Task: estimate the HSE06 ΔSCF on r²SCAN+rVV10 geometries result for an O atom (in CO2; bonded to C) of reacted CO2 (turned into C2H3O2 (with CH3 from the slab, on Si)) on CH3-functionalized a-SiO2 with 4.1 Si-CH3 sites per nm² (0.69 nm⁻² coverage) (remark: not checked against measurements; one small patch, and a learned potential made the glass; other products may be lower).
Answer: core-level O 1s binding-energy shift (relative to O bonded to C in gaseous CO2) -4.48 eV

Task: estimate the r²SCAN-D4//PBE0-D3(BJ) result for the gas-phase reaction Al(CH3CH(CH2)CH3)2(MeCp) → Al(CH3CH(CH2)CH3)(CH3CHCH2)(MeCp) + CH3 (remark: not checked against measurements).
Answer: reaction enthalpy at 298 K 293.1 kJ/mol